DFT results

Q: What does SevenNet-l3i5 (machine-learned potential) give for Ba5SrS2Se4 (space group C2/m) (remark: without LO-TO splitting)?
A: The highest Γ-point phonon frequency is 175 cm-1.

Q: What does DFT-PBEsol give for V2PdN (space group R-3m)?
A: The V/N is 11.4 Å^3/atom.

Q: What does TPSS give for GeV2C2Sn (space group P3m1) (remark: doubtful: it includes the strain energy of another functional's geometry)?
A: The formation energy is 0.64 eV per atom.

Task: estimate the DFT-HSE06 result for CrCu5 (space group Cmmm) (remark: not the ground state).
Answer: V/N 12.8 Å^3/atom

Task: estimate the DFT-HSE06 result for Sc2HfIr2 (space group P-3m1) (+1.5% uniaxial deformation along [11-20]).
Answer: calculated E_gap 0.00 eV

Q: What does mBEEF give for Cd2Fe3Si (space group R-3m) (+1.6% isotropic strain within the (0001) plane)?
A: The V/N is 14.8 Å^3/atom.

Task: estimate the DFT-r2SCAN result for Ga3AlN3As (space group Pm) (+1.2% isotropic strain within the (001) plane) (remark: without LO-TO splitting).
Answer: highest Γ-point phonon frequency 615 cm-1

Q: What does DFT-PBEsol give for NiPt3As8 (space group R-3)?
A: The formation energy is -0.47 eV per atom.

Q: What does DFT-r2SCAN give for Ti3MoCuNi (space group I4/mmm) (+2% isotropic strain within the (110) plane)?
A: The lattice constant a is 4.423 Å, the c lattice constant is 18.08 Å, the mass per unit volume is 6.798 g/cm^3, the ⟨d_NN⟩ is 2.646 Å, the d_min(Cu–first shell) is 2.655 Å and the maximum first-shell bond length around copper is 3.195 Å.

Task: estimate the DFT-r2SCAN result for Sr2Ca2AsS2Cl (space group Imm2) (remark: without LO-TO splitting).
Answer: highest Γ-point phonon frequency 235 cm-1

Q: What does DFT-r2SCAN give for YSc2AlInN5 (space group Cm)?
A: The ε_∞ (isotropic average) is 7.886 and the polarization-averaged long-wavelength refractive index is 2.808.

Task: estimate the PBEsol+D3 result for NaSe (space group P63/mmc) (using the NaS cell parameters).
Answer: mean density of states in a window of roughly ±0.4 eV centred on E_F 0.367 states/eV per atom

Task: estimate the SG4 result for CaBi2ZrO6 (space group R-3).
Answer: V/N 15.1 Å^3/atom

Task: estimate the DFT-r2SCAN result for MgZnO2 (space group P-4m2) (at 4.5 gigapascals).
Answer: V/N 11.5 Å^3/atom

Q: What does DFT-PBEsol give for MgZnIn4O8 (space group F-43m) (remark: without LO-TO splitting)?
A: The highest Γ-point phonon frequency is 578 cm-1.

Q: What does DFT-r2SCAN give for MgScRh4 (space group F-43m) (using the MgLaRh4 cell parameters)?
A: The mean density of states in a window of roughly ±0.2 eV centred on E_F is 0.797 states/eV per atom, the ħω_p (directional average) is 4.424 eV and the direction-averaged ρλ is 11.73 10⁻¹⁶ Ω m².